First-principles data

Crystal & Symmetry & Functional & Remark & RPBE-calculated oxygen adsorption energy ΔE_O* [eV] \\
\hline
Ti8C4N & R-3m & RPBE & −3.10 eV on another face & -3.405 \\